Calculated properties

| Compound | Space group | System | Method | Remark | Result | measured |
|---|---|---|---|---|---|---|
| In5AgS8 | F-43m, no. 216 | - | r2SCAN + spin-orbit coupling | The undoped crystal's own electrons and holes change the coefficient by 10 μV/K or more up to 10¹⁹ per cm³ at 600 K and up to 10²⁰ at 900 K, and the second set's often at heavier doping and lower temperature too. Those values, of which some even have their sign reversed, hang on the gap, and on giving electrons and holes the same relaxation time. r2SCAN usually makes a gap too narrow. HSE06 gives these bands a gap of 0.95 eV | intrinsic S at T = 300 K (DOS scattering model) -609 μV K⁻¹; intrinsic S at T = 600 K (DOS scattering model) -259 μV K⁻¹; intrinsic S at T = 900 K (DOS scattering model) -161 μV K⁻¹ | - |
| Ti2NdLiO6 | Pmc2_1, no. 26 | - | HSE06 | - | optical permittivity ε_opt 4.74; refractive index n 2.18; birefringence Δn 0.088; R (below Eg) 0.137; electronic polarizability 14.9 Å³ per formula unit | - |
| YSbS3 | P2_1/m, no. 11 | - | HSE06 + spin-orbit coupling | - | intrinsic S at T = 900 K (DOS scattering model) 233 μV K⁻¹ | - |
| lithium tetrachlorogallate | P2_1/c, no. 14 | - | r²SCAN | - | centroid of the Li-projected phonon DOS 216 cm^-1; centroid of the Ga-projected phonon DOS 194 cm^-1; centroid of the Cl-projected phonon DOS 168 cm^-1 | - |
| NdAlO3 | R-3c | - | r²SCAN | - | static dielectric constant 23.4 | static permittivity = 22.5 |
| chalcopyrite-type zinc tin phosphide | - | - | r²SCAN | signs depend on the cell's orientation | electronic contribution to the Pockels coefficient r63 -3.00 pm/V; electronic contribution to the Pockels coefficient r41 -3.00 pm/V | - |
| CsCoF3 | C2/m | - | r2SCAN+U and HSE06 | - | strongest infrared line wavenumber 312 cm^-1; integrated intensity of the strongest infrared absorption band 201 km/mol; IR intensity summed over all modes 963 km/mol; frequency of the highest polar LO mode 474 cm^-1 | - |
| Ba2TeSe3 | Immm, no. 71 | - | r2SCAN + spin-orbit coupling | The undoped crystal's own electrons and holes change the coefficient by 10 μV/K or more up to 10²¹ per cm³ at 300 K, up to 10²¹ at 600 K and up to 10²¹ at 900 K, and the second set's often at heavier doping and lower temperature too. Those values, of which some even have their sign reversed, hang on the overlap, and on giving electrons and holes the same relaxation time. r2SCAN can close a real gap. HSE06 gives these bands no gap | intrinsic charge-carrier density (ni, 300 K) 1.1e+21 cm⁻³; intrinsic charge-carrier density (ni, 600 K) 1.1e+21 cm⁻³; intrinsic charge-carrier density (ni, 900 K) 1.1e+21 cm⁻³ | - |
| BiCuSF2 | Cmcm | electrons | r2SCAN + spin-orbit coupling | - | largest ratio of power factor to scattering time at 300 K 3.8 ×10¹⁰ W/(m K² s); largest ratio of power factor to scattering time at 600 K 15 ×10¹⁰ W/(m K² s); largest ratio of power factor to scattering time at 900 K 29 ×10¹⁰ W/(m K² s) | - |
| Al7BN8 | Cm, no. 8 | - | r²SCAN | - | average on-site harmonic force constant for aluminum 371 N/m; average on-site harmonic force constant for boron 239 N/m; average on-site harmonic force constant for nitrogen 358 N/m | - |
| Mg2SiO4 | P-3m1 | electrons | HSE06 + spin-orbit coupling | - | largest ratio of power factor to scattering time at 300 K 2.7 ×10¹⁰ W/(m K² s); largest ratio of power factor to scattering time at 600 K 7.5 ×10¹⁰ W/(m K² s); largest ratio of power factor to scattering time at 900 K 14 ×10¹⁰ W/(m K² s) | - |
| GaCuSeS | I2_12_12_1, no. 24 | - | HSE06 | - | optical permittivity ε_opt 7.08; refractive index n 2.66; birefringence Δn 0.005; R (below Eg) 0.206; electronic polarizability 12.9 Å³ per formula unit | - |